Computed values

Task: estimate the r²SCAN result for Hf6PtTe2 (P-62m, no. 189).
Answer: bulk modulus 136 GPa

Q: What does r²SCAN give for As2HfP2Ti3 (P3m1, no. 156)?
A: The field gradient Vzz (Hf) is -6.05 ×10²¹ V/m², the field gradient's asymmetry (Hf) is 0.00, the quadrupole coupling size (Hf) is 493 MHz and the highest NQR line (Hf) is 106 MHz.

Q: What does r²SCAN+rVV10 give for C32H16CuF12N8Sb2 (P-1)?
A: The site moments (Cu) is 0.61 μB.

Q: What does r²SCAN give for GaMnPd3 (C2/c, no. 15)?
A: The elastic constant (C11) is 243 GPa, the elastic constant (C12) is 136 GPa, the elastic constant (C13) is 86.8 GPa, the elastic constant (C22) is 196 GPa, the elastic constant (C23) is 129 GPa and the elastic constant (C33) is 252 GPa.